First-principles data

| formula | symmetry | case | functional | result |
|---|---|---|---|---|
| Ba$_{4}$N$_{2}$HBr | #166 | biaxial ε$_{∥}$ = +0.75%, (0001) plane | PET-OMat-S (machine-learned potential) | E$_{strain}$ 0.651 meV per atom; average in-plane stress (σ$_{xx}$ + σ$_{yy}$)/2 (tensile > 0) 0.513 GPa |
| Si2CSn | Fmm2 | +3.6% biaxial strain in the (001) plane, other dimensions held | PET-MAD-S 1.6 (machine-learned potential) | E$_{strain}$ 33.46 meV per atom; average in-plane stress (σ$_{xx}$ + σ$_{yy}$)/2 (tensile > 0) 7.492 GPa |
| Si$_{5}$C | #119 | biaxial ε$_{∥}$ = +2.25%, (001) plane | MEAM (force field) | E$_{strain}$ 9.470 meV per atom; average in-plane stress (σ$_{xx}$ + σ$_{yy}$)/2 (tensile > 0) 3.969 GPa |
| CdInGaSe$_{2}$Te$_{2}$ | #5 | +2.4% [001] uniaxial strain | PBEsol | E$_{strain}$ 1.539 meV per atom; uniaxial stress σ (positive in tension) 0.693 GPa |
| VPd$_{2}$ | #71 | -0.8% [001] uniaxial strain | PET-MAD-S 1.6 (machine-learned potential) | E$_{strain}$ 0.460 meV per atom; uniaxial stress σ (positive in tension) -1.314 GPa |
| rock-salt GaN | - | biaxial ε$_{∥}$ = +3%, (110) plane | LDA | E$_{strain}$ 27.56 meV per atom; average in-plane stress (σ$_{xx}$ + σ$_{yy}$)/2 (tensile > 0) 14.90 GPa |
| CuAlSnSe4 | I-4 | -2% biaxial strain in the (001) plane | LDA | E$_{strain}$ 3.915 meV per atom; average in-plane stress (σ$_{xx}$ + σ$_{yy}$)/2 (tensile > 0) -1.343 GPa |
| In$_{3}$Al$_{2}$P$_{4}$Sb | #44 | +1.6% [100] uniaxial strain | SevenNet-0 (machine-learned potential) | E$_{strain}$ 1.436 meV per atom; uniaxial stress σ (positive in tension) 1.119 GPa |